Calculated properties

Task: estimate the r2SCAN+rVV10 with independent particles and HSE06's gap, at long wavelengths result for TlAgTe [Pnma] (gap: HSE06, wavelength: 589, thickness: 500).
Answer: zero-frequency IPA refractive index n(0) 3.79 and long-wavelength birefringence in the independent-particle approximation 0.270

Q: What does DFT-HSE06 give for NaCdSb [Pnma]?
A: The calculated Eg is 0.61 eV.

Q: What does the learned potential PET-MAD, at its own relaxed structure and not DFT's give for BaPd2Pb3 [P6/mmm]?
A: The volume after relaxation with a machine learning potential is 26.73 Å³/atom, the MLFF-predicted E_form after MLFF relaxation is -0.437 eV/atom and the ML-potential decomposition energy (negative if stable, all structures relaxed with the same potential) is 99 meV per atom.

Task: estimate the DFT-r2SCAN result for LiMgHgCd [F-43m].
Answer: ΔHf -0.21 eV/atom